Computed values

compound	symmetry	case	theory	remark	defect formation enthalpy ΔHf [eV]
Al5Sb3Te3	Pmm2	neutral Sb vacancy (site 2 of 2), 44-atom cell, from the pure elements	PBEsol	-	3.3
Ba₂AgCu	P1̄	neutral Ag-site vacancy (V_Ag), 32-atom cell, from the pure elements	HSE06	doubtful: it includes the strain energy of another functional's geometry	0.7
ordered Y₄Ge₂.₅Sn₀.₅	I4̄	neutral Sn antisite on the Ge site (Sn_Ge) (site 1 of 2), 28-atom cell, from the pure elements	LDA	doubtful: it includes the strain energy of another functional's geometry	0.1
Mo4S4Se3Te	Cm	neutral Se vacancy (site 1 of 3), 24-atom cell, from the pure elements	LDA	doubtful: it includes the strain energy of another functional's geometry	3.1
Sc₃GeN₂	P6₃/mmc	neutral Sc-site vacancy (V_Sc) (3-fold site), 36-atom cell, from the pure elements	LDA	doubtful: it includes the strain energy of another functional's geometry	4.7
ZrPd₉Sb₂	P4/mmm	neutral Pd-site vacancy (V_Pd) (site 1 of 4), 24-atom cell, from the pure elements	HSE06	doubtful: it includes the strain energy of another functional's geometry	2.3
Ga₅AlN₆	Pmm2	neutral Ga-site vacancy (V_Ga) (site 2 of 3), 48-atom cell, from the pure elements	HSE06	doubtful: it includes the strain energy of another functional's geometry	7.8
BiP	P2/m	neutral P vacancy, 32-atom cell, Bi-rich	r²SCAN	-	1.5
Ni8Sn2Sb	Immm	neutral Ni vacancy (10-fold site), 33-atom cell, from the pure elements	BEEF-vdW	doubtful: it includes the strain energy of another functional's geometry	0.3
SnZrO3	R-3	neutral O vacancy, 40-atom cell, from the pure elements	optB86b-vdW	doubtful: it includes the strain energy of another functional's geometry	5.7
ordered CdSe₀.₅Te₀.₅	P3m1	neutral Cd-site vacancy (V_Cd) (next to 1 Se and 3 Te), 36-atom cell, from the pure elements	MACE-MPA-0+D3(BJ) (machine-learned potential)	-	1.6
TiMoSiC₃	P3m1	neutral C antisite on the Si site (C_Si) (site 1 of 2), 48-atom cell, from the pure elements	r2SCAN+SOC	doubtful: it includes the strain energy of another functional's geometry	5.1
Hf₃SSe₃Te₂	P3m1	neutral Te-site vacancy (V_Te) (site 1 of 2), 36-atom cell, from the pure elements	r2SCAN+SOC	doubtful: it includes the strain energy of another functional's geometry	3.1
vanadium(V) oxide (V₂O₅)	Cc	neutral H in an interstitial position (Hᵢ), 28-atom cell, V-rich	PBEsol	-	-0.7
Cs3ClBr2	P-3m1	neutral Br-on-Cl antisite, 24-atom cell, from the pure elements	PBEsol	-	0.3
Ti₃Nb₂Al₂	R3̄m	neutral Nb antisite on the Ti site (Nb_Ti) (next to 6 Al, 2 Nb and 6 Ti), 28-atom cell, from the pure elements	LAK	doubtful: it includes the strain energy of another functional's geometry	0.1
YbMnSb₂	P4/nmm	neutral Mn antisite on the Sb site (Mn_Sb) (4-fold site), 32-atom cell, from the pure elements	PBEsol	doubtful	2.8
Sr₂NiCuSb₂	P6̄m2	neutral Sb-site vacancy (V_Sb) (next to 3 Cu), 24-atom cell, from the pure elements	PET-OMat-S (machine-learned potential)	-	3.0
ordered Hf₀.₈Ti₀.₂Se₂	P3̄m1	neutral Se-site vacancy (V_Se) (site 5 of 5), 45-atom cell, from the pure elements	rVV10	-	3.4
ordered Cd₀.₅Zn₀.₅S₀.₂₅Se₀.₇₅	Amm2	neutral Cd-site vacancy (V_Cd), 32-atom cell, from the pure elements	BEEF-vdW	doubtful: it includes the strain energy of another functional's geometry	2.8
ScHfPt₆	P4/mmm	neutral H in an interstitial position (Hᵢ), 32-atom cell, from the pure elements	r²SCAN	doubtful: it includes the strain energy of another functional's geometry	0.6
Cs2Li2ZrSe4	C222	neutral Li vacancy (site 2 of 2), 36-atom cell, from the pure elements	r2SCAN+SOC	doubtful: it includes the strain energy of another functional's geometry	3.3
ordered Cd₀.₇₅Hg₀.₂₅Te	P3m1	neutral Cd-site vacancy (V_Cd) (site 3 of 3), 32-atom cell, from the pure elements	optB86b-vdW	doubtful: it includes the strain energy of another functional's geometry	2.2
LaNi₄Au	P6̄m2	neutral Ni-site vacancy (V_Ni) (8-fold site), 36-atom cell, from the pure elements	PET-OMat-S (machine-learned potential)	-	1.1